First-principles data

Compound; Case; Functional; Remark; Result
clean tungsten (110) surface; ordered monolayer of the phosphonic acid C2H7O3P (R-PO(OH)2 → RPO3H* + ½ H2, R = ethyl), 4.04 molecules per nm², 2 per cell; rev-vdW-DF2; -; "average number of bonds anchoring the adsorbate to the surface 3 per molecule; mean molecule–substrate oxygen–tungsten bond distance 2.28 Å"
α-Al₂O₃(0001) (hydroxylated, 15.3 μ-OH/nm²); ordered monolayer of the silanetriol C6H8O3Si (O-H* + R-Si(OH)3 → O-Si(OH)2R* + H2O, R = phenyl), 5.11 molecules per nm², 2 per cell; rev-vdW-DF2; the silanes aren't cross-linked; "average number of bonds anchoring the adsorbate to the surface 1 per molecule; mean molecule–substrate silicon–oxygen bond distance 1.65 Å"
bare Ru(0001); ordered monolayer of the thiol C12H10S (R-SH → RS* + ½ H2, R = biphenyl-4-yl), 3.97 molecules per nm², 2 per cell; rev-vdW-DF2; -; "average number of bonds anchoring the adsorbate to the surface 3 per molecule; mean molecule–substrate sulfur–ruthenium bond distance 2.33 Å"
clean copper (111) surface; ordered monolayer of the alkyne C8H6 (R-C≡CH → RCC* + ½ H2, R = phenyl), 4.55 molecules per nm², 2 per cell; rev-vdW-DF2; -; "average number of bonds anchoring the adsorbate to the surface 3 per molecule; mean molecule–substrate carbon–copper bond distance 2.03 Å"